Calculated properties

crystal  symmetry  system  theory  cell volume per atom [Å3/atom]
Ga5AlN6  Cm  +2.4% biaxial strain in the (001) plane  PBE  12